one H atom captured by and sitting in an O vacancy of amorphous In2O3, site-averaged by HSE06 + transition-state theory with r²SCAN prefactors (remark: a learned potential made the glass; not checked against measurements; in r2SCAN it would probably ionise first at some sites) => log10 of the hop rate (s⁻¹) for the lowest-barrier jump of metal-bound H to form a hydroxyl, charge state +1, 100 °C -2.3, log10 of the hop rate (s⁻¹) for the lowest-barrier jump of metal-bound H to form a hydroxyl, charge state +1, 250 °C 2.0, log10 of the hop rate (s⁻¹) for the lowest-barrier jump of metal-bound H to form a hydroxyl, charge state +1, 400 °C 4.5
reaction between adsorbed CH and one oxygen adatom giving adsorbed OH and a carbon adatom on the (111) face of molybdenum by harmonic transition-state theory on RPBE//rev-vdW-DF2 => log10 of the forward rate constant in site⁻¹ s⁻¹ at 200 °C and unit coverages 6.3, log10 of the forward rate constant in site⁻¹ s⁻¹ at 300 °C and unit coverages 7.4, log10 of the forward rate constant in site⁻¹ s⁻¹ at 400 °C and unit coverages 8.3, log10(k_rev/s⁻¹) at 300 °C, per site at unit coverages 10.9
gas-phase reaction Pd(acnac)2 → Pd(acnac) + acnac, acnac: 4-methylamino-3-penten-2-onato by a collision-limit estimate on r²SCAN-D4//PBE0-D3(BJ) (remark: not checked against measurements) => upper-bound log10 k(p→∞) at 200 °C, with k in s⁻¹ -18.8, upper-bound log10 k(p→∞) at 300 °C, with k in s⁻¹ -11.7, upper-bound log10 k(p→∞) at 400 °C, with k in s⁻¹ -6.6
gas-phase reaction TiHBr3 → TiBr2 + HBr by r²SCAN-D4//PBE0-D3(BJ) (remark: not checked against measurements; the saddle lies below the separated products; the functionals disagree widely; the program warned about an electronic state; the products need a change of spin) => ΔH^‡(298 K), single step 235.8 kJ mol⁻¹
the reaction Ti(CH3)Cl3* + SiI3* → Ti(CH3)Cl2* + SiClI3* on Si-terminated C54-TiSi2(111) by optB88-vdW//rev-vdW-DF2 (remark: the same calculation in rev-vdW-DF2 missed its lab check; close to its periodic image, so may depend on the cell's size; further bonds break past the saddle; the top lies below the separated reactants or products) => barrier height from the separately adsorbed reactants 1.19 eV
low-density amorphous InGaZnO4 (5.24 g/cm³), O atom (bonded to 2 In and 2 Zn; 3.04 Å from the defect) at interstitial H (charge -1; as H on metal; nearest metals Ga at 1.6 Å, In at 2.7 Å, Ga at 2.7 Å, Ga at 2.9 Å and Zn at 2.9 Å) by r²SCAN (remark: such values missed their lab check; a learned potential made the glass; usually not the lowest form at this charge) => ¹⁷O C_Q 3.81 MHz, η (EFG) 0.69
W_Ru substitutional defect in amorphous Ru37Ta37N26, site-averaged by RPBE on r²SCAN geometries (remark: not checked against measurements; a learned potential made the glass; only 2 sites gave a value) => substitution energy relative to bulk W and bulk Ru 0.64 eV
gas-phase dissociation AsH2(NMe2) → AsH(NMe2) + H by r²SCAN-D4//ωB97X-D3(BJ) (remark: not checked against measurements) => dissociation energy at 0 K 2.74 eV